DFT results

formula & space group & method & remark & hole effective mass (harmonic mean over directions) [mₑ] \\
\hline
BaLaAlO4 & I4mm & MS-PBEl & doubtful & 1.264 \\